Computed values

threefold-coordinated Ge (three Ge neighbours) with added NH2, close to the interface of GeO2 on Ge(001), in the germanium, 1.4 Å away from interface 2 / r2SCAN meta-GGA (remark: one site in one model; the site was built around H, so may be tight; a lower structure may be missing; the passivant also bonds to other atoms; its depth differs with its charge; not checked against measurements) / NH2 binding energy (positive = bound) vs. the free radical, charge state 0 before and after 2.97 eV / E_b(NH2) relative to the isolated NH2 radical, E_b > 0 if bound, E_F = E_V of Ge 2.90 eV / E_bind (gas-phase NH2 radical reference, >0 = bound), E_F at midgap of Ge 2.77 eV / E_b (>0 bound, free NH2 radical reference) with E_F at the CBM of Ge 2.64 eV